Simulation summary

TiSO5 (Pnma), (001) in-plane biaxial strain of +1.6% by r2SCAN (remark: doubtful) => hole effective mass m_h* harmonically averaged over directions 1.682 m₀
InGa2AlO6 (Cm), uniaxial [010] strain of +1% by r2SCAN => hole effective mass m_h* harmonically averaged over directions 2.814 m₀
RbOH (rubidium hydroxide) (Cmcm), (001) in-plane biaxial strain of +1% by PBE (remark: doubtful) => hole effective mass m_h* harmonically averaged over directions 2.113 m₀
TeMoO6 (P4mm) by PBEsol (remark: doubtful) => hole effective mass m_h* harmonically averaged over directions 1.463 m₀
B3PAsSb (P3m1) by mBJ => hole effective mass m_h* harmonically averaged over directions 0.289 m₀
PbMgSSe (P3m1) by PBE+U => hole effective mass m_h* harmonically averaged over directions 0.601 m₀
SnS2 (tin disulfide), sheet, biaxial strain ε_∥ = +1.5% by PBEsol+D3(BJ) => hole effective mass m_h* harmonically averaged over directions 0.453 m₀, ΔE vs. the undeformed cell 4.792 meV atom⁻¹, average in-plane stress σ_2D (+ tensile, − compressive) 1.285 N/m
Ga8PAs6Sb (Pmm2) by PBEsol => hole effective mass m_h* harmonically averaged over directions 0.062 m₀